Simulation summary

cubic aluminum nitride (110) surface (space group F-43m), film 4.6 angstroms in thickness by r²SCAN+rVV10 → E_vac − E_CBM 3.29 eV; vs expt.: AlN (P63mc): electron affinity 1.9 eV
cubic antiperovskite Sr3SnO by MACE-MPA-0 (machine-learned potential) → polycrystalline longitudinal sound velocity 4.461 km/s, vt (polycrystal) 2.770 km/s, Debye temperature from elastic constants 301.3 K
CsYCdSe3 (space group Cmcm), neutral Se vacancy (4-fold site), 36-atom cell, from the pure elements by DFT (PBEsol) → formation energy E_f 2.38 eV
Ba2SrSn3O9 (space group P-3m1) by DFT (PBE) → electron effective mass m* 0.15 mₑ
InCr2FeO4Cl4, free-standing 2D crystal by RPBE (remark: not the ground state; doubtful: it includes the strain energy of another functional's geometry) → mixing energy relative to isostructural InCr3O4Cl4 and InFe3O4Cl4 sheets 5.559 meV/atom
Mo4Se4TeS3 (space group Cm), As substituting for Se (site 1 of 4), 1 of 8 replaced by r²SCAN+rVV10 (remark: doubtful: it includes the strain energy of another functional's geometry) → energy of substitution 1.60 eV
BeCd4Se2Te3 (space group Cm), (010) surface, 4.3 Å film by DFT (PBEsol) → E_vac − E_CBM 3.47 eV
ThSiO4 (space group I41/amd) by LAK (remark: doubtful) → electron effective mass m* 3.56 mₑ
hexagonal pentatantalum trisilicide (space group P6_3/mcm) by DFT (PBEsol) → DOS within ~0.4 eV of EF 0.619 states/eV per atom
NbAlN2 (11-20) surface (space group P-3m1), film 4.3 angstroms in thickness by DFT-LDA → DOS within ~0.2 eV of EF 0.435 states/eV per atom
GaAlB3N5 (space group R3m) by PET-OMat-S (machine-learned potential) → formation energy per atom -0.78 eV/atom
NiTeSe (space group P3m1), Cl substituting for Te, 1 in 9 by r2SCAN meta-GGA (remark: doubtful: it includes the strain energy of another functional's geometry) → energy of substitution -0.44 eV
Zn4Sn2SiGeN8 (space group P1) by GLLB-SC → mh* (harmonic average over directions) 0.508 mₑ
Bi3Se4 (space group R-3m), Pb substituting for Bi (site 1 of 2), 1 of 12 replaced by r²SCAN+rVV10 (remark: doubtful: it includes the strain energy of another functional's geometry) → energy of substitution -1.08 eV
CuAl7 (space group C2/m), neutral vacancy on the Al sublattice (site 3 of 4), 24-atom supercell, Al-rich conditions by r2SCAN meta-GGA → formation energy E_f 0.87 eV
TaWGeSi3 (space group Amm2), (010) surface, 9.2 Å film by optB86b-vdW (remark: doubtful: it includes the strain energy of another functional's geometry) → specific surface energy 2.33 J/m^2